Sb substituting for Zr in cubic BaZrO3 (space group Pm-3m) (1 in 7) was studied in PBE, where its total spin moment per cell equals 1 μB and its largest on-site spin moment equals 0.167 μB. Within PBE, neutral Al on the Ti site in TiAlC2 (space group R-3m) (28-atom supercell) is found to have a N(E) within ~0.4 eV of EF of 0.441 states/eV per atom.